compound	space group	method	remark	mean electronic relative permittivity	long-wavelength refractive index (mean over directions)
ScTaO4	C2/c	r²SCAN	-	4.878	2.209
CuAl2AsS2	I-4m2	N12	doubtful	6.842	2.616